formula; symmetry; system; method; remark; result
zinc blende beryllium selenide; F-43m; +1.6% biaxial strain in (110), no Poisson relaxation; PET-OMat-S (machine-learned potential); -; "E(ε) − E(0) 5.079 meV per atom; mean in-plane stress (negative in compression) 2.815 GPa"
WAlO4; C2/m; +4.5% shear deformation between [100] and [010]; PET-MAD-S 1.6+D3(BJ) (machine-learned potential); -; "E(ε) − E(0) 9.543 meV per atom; stress in shear 6.960 GPa"
AlPS4 (aluminium thiophosphate); P222; -; PET-OMAD-S+D3(BJ) (machine-learned potential); doubtful: it relaxed to a cell whose proportions differ from the given one's by over 8%; ΔE relative to I-4 39.32 meV per atom
Ti2Rh; Fd-3m; -; HSE06; -; lowest optical phonon frequency at Γ (imaginary shown as negative) -272.7 cm-1
NbTiN; P31m; -; MACE-MPA-0 (machine-learned potential); -; "C44 86.10 GPa; Hill-averaged Poisson ratio 0.319; polycrystalline longitudinal sound velocity 7.473 km s⁻¹; vt (polycrystal) 3.852 km s⁻¹; θD from elastic constants 545.3 K"
CdPbF6; R-3; -; HSE06+BSE; -; "exciton binding energy (lowest direct state) 1.350 eV; first bright exciton energy EX 3.444 eV; n at 589 nm including e–h interaction 1.714"
RhAs2 (rhodium diarsenide); P2_1/c; -; r2SCAN; -; incompressibility 148 GPa
Sr4SnTe5; I4/mmm; -; PET-OMat-S (machine-learned potential); -; formation energy -1.45 eV/atom
IrB2 (iridium diboride); Pmmn; -; r2SCAN; -; volume per atom 9.6 Å³ per atom
Cd3Hg2Se5; I-4m2; -; PBEsol; without LO-TO splitting; maximum zone-center phonon frequency (no LO-TO splitting) 188 cm-1
YScGe; P4/nmm; -; r2SCAN+SOC; -; formation energy -0.85 eV/atom
Au2HPS4; P1; -; HSE06; -; calculated electronic band gap 3.63 eV
Ga4Se3S; P63mc; -; TASK; -; electron band mass 0.47 m_0
In2SnPb; I-4m2; uniaxially strained by -1% along [010]; r2SCAN; -; volume per atom 28.0 Å³ per atom
InB3P2Sb2; C2; -; MACE-MPA-0 (machine-learned potential); -; volume per atom 17.9 Å³ per atom
Zr2SSe2Te; Pm; uniaxially strained by +2.4% along [001]; r2SCAN+D3(BJ); -; "E(ε) − E(0) 4.705 meV per atom; uniaxial normal stress (compression negative) 2.348 GPa"
BeMgSn2As4; I-42m; -; PET-OMAD-S (machine-learned potential); -; lowest optical phonon frequency at Γ (imaginary shown as negative) 63.06 cm-1
MgHg3S2Te2; R3m; -; PET-OMAD-S (machine-learned potential); -; "C44 13.39 GPa; Hill-averaged Poisson ratio 0.363; polycrystalline longitudinal sound velocity 3.102 km s⁻¹; vt (polycrystal) 1.440 km s⁻¹; θD from elastic constants 157.2 K"
K2AgOBr; P4/mmm; on the lattice of K2NaOBr; PBEsol; without LO-TO splitting; maximum zone-center phonon frequency (no LO-TO splitting) 296 cm-1
ZrHgSe2; R3m; -; PET-MAD-S 1.6 (machine-learned potential); -; formation energy -1.15 eV/atom
Ti2GaN MAX phase; -; same cell size and shape as Ti2AlN; r2SCAN; -; "phonon-limited in-plane resistivity ρab at room temperature 21.36 μΩ cm; c-axis resistivity due to electron-phonon scattering at room temperature 24.98 μΩ cm; electron-phonon coupling constant λ 0.275; electron mean free path (EMFP) at room temperature 7.666 nm"
Ba2Ag; R-3m; -; r2SCAN; doubtful: two programs disagree under PBEsol; lattice parameter c 23.00 Å
MoNiGe; P-6m2; -; HSE06; -; lowest optical phonon frequency at Γ (imaginary shown as negative) 77.03 cm-1
HfZrGe2; Pm; -; LAK; doubtful: it includes the strain energy of another functional's geometry; E_mix (ref. ZrGe and HfGe, both Cmcm) 1.734 meV per atom